First-principles data

DFT (PBEsol) predicts that CaPt4Al6 (space group P-6m2) has a density of states within about 0.4 eV of the Fermi energy of 0.377 states/eV per atom.
r2SCAN+SOC predicts that Ge_In (next to 2 Ir) in BaIn₄Ir (space group Pmma) (1/16 substitution) (remark: doubtful: it includes the strain energy of another functional's geometry) has a ΔE_sub of 0.1 eV.
DFT (PBEsol) predicts that MoCr4Ir (space group F-43m) has a unit-cell parameter a of 6.657 Å.
DFT (PBEsol) gives the Ca₂Sr₂Zn₃(101̄1) surface (space group R3̄m) (8.9 Å slab) a density of states within about 0.2 eV of the Fermi energy of 0.750 states/eV per atom.
r2SCAN meta-GGA gives a (001)-oriented film of CY₂ (≈8 Å thick, Y → Sc substitution at the outermost Y sites) a density of states within about 0.2 eV of the Fermi energy of 0.634 states/eV per atom.
SevenNet-0 (machine-learned potential) predicts that CsLaTe₂ (space group R3̄m) has a Voigt–Reuss–Hill shear modulus of 8.72 GPa, a Young's modulus (Voigt–Reuss–Hill average) of 22.84 GPa, a stiffness matrix element C11 of 37.01 GPa, a stiffness matrix element C12 of 15.61 GPa, a stiffness matrix element C13 of 13.03 GPa and a stiffness matrix element C33 of 25.52 GPa.
MS-B86bl predicts that a 2D form of CNbSe₂Ta (space group P3m1) (2L) (remark: doubtful) has a density of states within about 0.2 eV of the Fermi energy of 0.222 states/eV per atom.
DFT (PBEsol) predicts that the AuCo₂V₂(100) surface (space group P4/mbm) (10.2 Å slab) (remark: doubtful: the cells may be in different spin or electronic states, so their differences needn't come from the stated change) has a surface energy σ of 2.7 J/m².
DFT (PBEsol) gives Au₂MgSc₃ (space group P4/mmm) a cell volume per atom of 20 Å³/atom.
DFT-LDA gives the AgNi₃SbSn₂(010) surface (space group Cm) (10.3 Å slab) a work function φ of 4.8 eV.
DFT (PBEsol) predicts that Mn_Fe in FeGa₅ (space group I4/mcm) (1/8 substitution) has a ΔE_sub of 0.2 eV.
r2SCAN meta-GGA predicts that the AuInLaZn₂(100) surface (space group I4̄m2) (6.5 Å slab) has a surface energy σ of 1.0 J/m².
r2SCAN meta-GGA predicts that the HfPd₅Sc₄(110) surface (space group P4/mmm) (9.2 Å slab) (remark: doubtful) has a density of states within about 0.2 eV of the Fermi energy of 0.681 states/eV per atom.
HSEsol predicts that the V₈W(101) surface (space group I4/mmm) (5.7 Å slab) has a work function φ of 3.8 eV.
PET-OMat-S (machine-learned potential) predicts that neutral V_Pd (next to 2 Ge and 9 Pd) in GePd₄ (space group Cmmm) (supercell size: 30 atoms, chemical potential limit: Ge-rich) has an E_f of 0.8 eV.
r2SCAN meta-GGA gives GeLa₄Ru₄Si₂Sn (space group I4mm) a density of states within about 0.4 eV of the Fermi energy of 0.678 states/eV per atom, a Voigt–Reuss–Hill shear modulus of 36.62 GPa, a Young's modulus (Voigt–Reuss–Hill average) of 93.73 GPa, a ΔH_mix relative to La₂Ru₂GeSi (P4mm) and La₂Ru₂SnSi (P4mm) of 8.460 meV atom⁻¹, a VRH Poisson's ratio of 0.280 and a polycrystalline longitudinal sound velocity of 4.031 km s⁻¹.
HSE06 hybrid DFT gives a neutral Ti vacancy (site 3 of 4) in Ti5Nb3C4 (space group Cm) (24-atom cell) a density of states within about 0.4 eV of the Fermi energy of 0.369 states/eV per atom.
HSE06 hybrid DFT predicts that the CuFe₂Pd₆(100) surface (space group Fmmm) (5.8 Å slab) (remark: doubtful) has a spin polarization P close to the Fermi level of -25.10 %.
HSE06 hybrid DFT predicts that AgHgLiSe₄Si (space group Pc) (remark: doubtful: it includes the strain energy of another functional's geometry) has a ΔH_mix relative to Li₂HgSiSe₄ (Pmn21) and Ag₂HgSiSe₄ (Pmn21) of -2.142 meV atom⁻¹.
HSE06 hybrid DFT predicts that a neutral P-on-S antisite in Cs3PS3 (space group R3m) (28-atom cell, from the pure elements) has an E_f of 2.2 eV.
DFT (PBEsol) predicts that neutral V_O (site 1 of 4) in Ga₂O₇Ti₂ (space group P2₁/c) (44-atom cell, chemical potentials of the pure elements) has an E_f of 5.5 eV.
DFT (PBEsol) predicts that the Br₆CoCs₂Sc(101̄0) surface (space group P3̄m1) (6.6 Å slab) has an IP of 3.3 eV.
HSE06 hybrid DFT gives neutral Nᵢ in OY₃ (space group P6₃22) (supercell of 24 atoms) a density of states within about 0.4 eV of the Fermi energy of 0.881 states/eV per atom.
HSE06 hybrid DFT gives the (100) surface of YInO3 (space group Pnma) (8.7 Å film) an electron affinity (EA) of 3.4 eV.
r2SCAN meta-GGA gives neutral V_Ni in Ag₂Cu₅Ni (space group Pmmm) (supercell of 32 atoms) a density of states within about 0.4 eV of the Fermi energy of 0.392 states/eV per atom.
PET-MAD-S 1.6 (machine-learned potential) gives Ge4C (space group R-3m) a stiffness matrix element C44 of 44.27 GPa, a VRH Poisson's ratio of 0.251, a hardness (Vickers, empirical estimate) of 7.663 GPa, a polycrystalline longitudinal sound velocity of 5.276 km s⁻¹, a transverse elastic wave velocity in the polycrystal of 3.041 km s⁻¹ and a Debye temperature from elastic wave velocities of 381.4 K.
PET-OMat-S (machine-learned potential) gives MgSc4PtCu2 (space group R-3m) a bulk modulus K of 80 GPa.
DFT (PBEsol) predicts that the Os₂U(101̄0) surface (space group P6₃/mmc) (4.7 Å slab) has a surface energy σ of 2.8 J/m².
HSE06 hybrid DFT predicts that Al₄GaIn₅P₆Sb₄ (space group Cm) (remark: doubtful: it includes the strain energy of another functional's geometry) has a ΔH_mix relative to In₃Al₂P₃Sb₂ (R3m) and Ga₃Al₂P₃Sb₂ (R3m) of 12.92 meV atom⁻¹.
DFT (PBEsol) predicts that the AgI₄Li₂Na(100) surface (space group I4̄2m) (13.2 Å slab) has an IP of 6.0 eV.
DFT (PBEsol) gives neutral Al_Ru (site 2 of 2) in Al₃CoRu₂ (space group P4/nmm) (supercell of 24 atoms) a density of states within about 0.4 eV of the Fermi energy of 0.397 states/eV per atom.
DFT-LDA predicts that Y_Ta (site 2 of 2) in 4H(b)-Se₂Ta (1/12 substitution) has a density of states within about 0.4 eV of the Fermi energy of 0.545 states/eV per atom.